r2SCAN, against HSE06's band edges gives interstitial H in Cu2ZnSiTe4 (Pna21) a donor energy level below the bottom of the conduction band of 1.01 eV, an E_A − E_V of 0.33 eV, a distance of the deepest charge transition level from the closer band edge of 0.33 eV and a H⁺ interstitial formation energy at the valence band edge of 1.43 eV.
r2SCAN gives Mg2Ge (Pnma) a bulk modulus of 57 GPa. When Mg2Ge (Fm-3m) is measured, the bulk modulus is 54.6 GPa (Voigt average from measured stiffnesses).
r2SCAN gives Si2O(BO3)2 (R-3) a crystal density of 2.17 g cm⁻³, a decomposition energy ΔE_d (compound minus competing phases) of 41 meV per atom and a cohesion energy of 6.55 eV atom⁻¹.
r2SCAN predicts that Ba3Ni2O6 (I4/mmm) (remark: the magnetic order is undecided) has a net spin moment of 0.00 μB per atom.
r2SCAN+rVV10 gives PoO(TeO3) (Pca21) a shear modulus μ of 28 GPa and a Young modulus of 72 GPa.
HSE06, of the electrons alone, at long wavelengths predicts that Gd2TiO5 (Pnma) has an optical index n of 1.993 and an optical birefringence of 0.021.
r2SCAN+rVV10 predicts that the (001) surface of HfGaSb (P4/nmm) has a work function φ of 4.38 eV.
derived from HSE06, and from the study of self-trapping (r2SCAN, with the carrier's self-interaction removed) gives Ba2Nb2TeO10 (Pbca) a theoretical bandgap minus the depth of the self-trapped hole (STH) level of 2.88 eV.
r2SCAN predicts that CsSc6Ir5PtAl2Te2 (P-4m2) has a crystal density of 8.60 g cm⁻³, a decomposition energy ΔE_d (compound minus competing phases) of 49 meV per atom, a cohesion energy of 5.75 eV atom⁻¹ and a Fermi-level density of states of 0.14 per eV per atom.
r2SCAN predicts that Be7C2N2 (Fd-3m) has a V/N of 6.7 A^3/atom.
HSE06 predicts that CsY2CuTa4O14 (P21/c) has a theoretical band-gap energy of 2.64 eV.
r2SCAN predicts that Ca2SnGe3O9 (P-1) has a V/N of 14.3 A^3/atom.